When CaPd4Au8 (I4/mmm) is calculated with RPBE (remark: −2.28 eV on another face), the RPBE-calculated ΔE_ads(O) − ΔE_ads(OOH) is -1.86 eV.